When Pd5AlGe [P4/mmm] is calculated with r2SCAN meta-GGA, the unscreened Drude plasma energy is 5.26 eV, the minimum unscreened plasma energy over polarizations is 4.99 eV, the plasmonic quality factor −ε_1/ε_2 at 633 nm is 0.24, the total solar absorptance of an opaque surface is 38 %, the VLT (10 nm film) is 18 % and the spectral width of the hyperbolic regime is 0.00 eV. When Cs₃WF₆ [P4/mnc, No. 128] is calculated with r2SCAN+U shifted to the HSE06 gap, the calculated onset energy in excess of the band gap E_g is 2.09 eV, the direct absorption onset at α = 10 μm⁻¹ is 8.00 eV, the 589 nm absorption coefficient due to k-conserving transitions is 0.00 per μm and the maximum theoretical PV efficiency for a 0.5-micrometer-thick absorber (direct absorption only) is 0.1 %. We ran r2SCAN meta-GGA on scandium orthoniobate [Cmmm, No. 65] and found that its E_above_hull is 58 meV per atom, its cohesion energy is 6.94 eV atom⁻¹ and its mass per unit volume is 4.71 g/cm³. We ran r2SCAN meta-GGA on Rb₂NaYbF₆ [R3̄, No. 148] and found that its magnitude of the Na quadrupole coupling constant is 0.056 MHz, its highest-frequency Na NQR line is 0.028 MHz, its zz component of the F electric-field-gradient tensor in its principal axis system is 1.18 ×10²¹ V/m² and its EFG asymmetry parameter η at the F site is 0.25.